Calculated properties

Calculations on the gas-phase ligand exchange TaBr5 + BCl3 → TaBr4Cl + BBrCl2 with ωB97X-D3(BJ) yield a r(Ta–Br) of the reacting bond in the first reactant of 2.46 Å, a Mayer bond order in reactant 1 of the Ta–Br bond involved in the reaction of 1.15, an atomic charge of Ta in the first reactant from Hirshfeld population analysis of 0.48 e, a separation between the B and Cl atoms of the second reactant's reacting bond of 1.74 Å, a B-Cl Mayer BO (reacting bond, reactant 2) of 1.33 and a Hirshfeld charge on B in the second reactant of 0.16 e.